DFT results

At the HSE level, Cu2GaAlSe4 in I-4 shows a formation energy of -0.72 eV/atom.

According to r²SCAN, Ga4PAs2Sb in Pmm2 has a formation energy of -0.39 eV/atom.

According to optB88-vdW, PdPtCa₂ in No. 123 (remark: doubtful: it relaxed to a cell whose proportions differ from the given one's by over 8%) has a formation energy of -0.96 eV/atom.

At the r²SCAN+rVV10 level, Sn2SO2 in Cm shows a formation energy of -1.21 eV/atom.

At the GGA-PBEsol level, C₂GeSi₂ in No. 166 shows a formation energy of 0.86 eV/atom.

According to GGA-PBEsol, ZrTiAl6 in P4/mmm has a formation energy of -0.43 eV/atom.

According to HSE, Sr3N2 in C2/m has a formation energy of -0.41 eV/atom. As measured, Sr3N2 (phase not stated) has a formation enthalpy of -0.81 eV/atom (298 K).

According to GGA-PBEsol, MnAlPb in I4mm has a formation energy of 0.30 eV/atom.